According to optB88-vdW, the (010) surface plane of barium pernitride (C2/c) (film thickness 4.4 Å) has a surface formation energy of 0.92 J/m2. At the DFT (r2SCAN) level, ordered Al0.25Ga0.75P (P-43m) shows a calculated maximum bandgap in the neighbourhood of the Fermi energy of 1.930 eV and a calculated highest occupied to lowest unoccupied eigenvalue gap of 1.930 eV. According to LAK, the (110) surface plane of Sc4YN5 (I4/m) (film thickness 10.2 Å) has a valence band maximum below the vacuum level of 4.16 eV. According to SevenNet-0 (machine-learned potential), theta-Al2O3 (C2/m) has a highest phonon frequency at q = 0 for the cell used in the calculation of 793.6 1/cm. At the DFT (r2SCAN) level, Cu5SbAsO10 (P1) (remark: doubtful) shows a total magnetic moment per atom of 0.29 μB/atom. At the DFT (PBEsol) level, ordered Hf0.4Ti0.6N (Immm) shows a cell parameter a of 3.067 angstrom, a unit cell dimension b of 4.348 angstrom, a c-axis lattice parameter of 15.30 angstrom, a crystallographic density Dx of 9.290 g/cm³, a mean nearest-neighbour distance of 2.136 angstrom and a closest atom–atom distance of 2.102 angstrom. At the DFT (PBEsol) level, a (010) film of PtGe (about 7 Å thick, with Co for the outermost Pt) shows a total magnetic moment per atom of 0.07 μB/atom. According to PBEsol+SOC, RhRu9 (P-6m2) has a DOS near EF (about ±0.4 eV) of 0.873 states/eV per atom. According to r2SCAN+SOC, ThNa (Cmmm) has a mean atomic volume of 33.6 A^3/atom. According to MACE-MPA-0 (machine-learned potential), CoFeLi2O4 (C2/m) has a bulk modulus B0 of 99 GPa. At the optB88-vdW level, the (100) surface of Ti5NbN6 (C2/m) (9.0 Å film) shows an E_vac − EF of 3.53 eV. According to DFT (PBE), the (010) surface plane of IrWO4 (Cmmm) (film thickness 10.1 Å) has a mean nearest-neighbour distance of 1.976 angstrom, a film thickness measured between the outermost atomic centers of 9.202 angstrom and a closest atom–atom distance of 1.930 angstrom.